In₄AlN₂As₃ [R3m] was studied in SevenNet-l3i5 (machine-learned potential), where its B0 equals 65 GPa.
MoRu₄Al₃ [P4/mmm] was studied in PBEsol, where its B0 equals 245 GPa.
lead disulfide [I4/mcm] was studied in PBEsol, where its B0 equals 60 GPa.
Within PET-MAD-S 1.6 (machine-learned potential), ordered Cs₀.₅Li₀.₅I [P4/nmm] is found to have a B0 of 11 GPa.
Within PBEsol, KInO₂ [P6₃/mmc] is found to have a B0 of 95 GPa.
Within PBEsol, CdZn2HgSeTe3 [Cm] is found to have a B0 of 48 GPa.
Within PBEsol, BeAg₂SnSe₄ [I-42m] is found to have a B0 of 59 GPa.
ZrCr₂SiC₄ [P3m1] was studied in MACE-MPA-0 (machine-learned potential), where its B0 equals 110 GPa.